Compound; Symmetry; System; Method; Remark; Result; lab value
TaV2N3; R32; -; r2SCAN; -; volume 9.3 Å³ per atom; -
CrNi5P; P4/mmm, #123; -; PBEsol; -; formation enthalpy -0.24 eV per atom; -
Ca2MoAgO6; C2/m; -; MACE-MPA-0 (machine-learned potential); without LO-TO splitting; top zone-centre optical mode 720 cm-1; -
GaAl4N2As3; R3m, #160; -; PET-OMat-S (machine-learned potential); without LO-TO splitting; top zone-centre optical mode 687 cm-1; -
ScPd2Sb; Fm-3m, #225; -; r2SCAN+SOC; -; formation enthalpy -0.85 eV per atom; -
Ta2N; P-31m; +1.5% biaxial strain in the (0001) plane; HSE06; -; calculated band gap 0.00 eV; unstrained Ta2N (phase not stated): band gap = 0 eV (metallic, no gap)
BaYSe2H; P4/mmm, #123; -; GLLB-SC; doubtful; m_e* 0.49 m_0; -
Re3FeCo4; I4/mmm, #139; -; PBEsol; -; "ρ 15.04 g/cm3; average distance from each atom to its closest neighbor 2.518 Å; lattice parameter a 3.610 Å; unit-cell edge length c 14.41 Å; average Re-site bond length (12 nearest neighbors) 2.562 Å"; -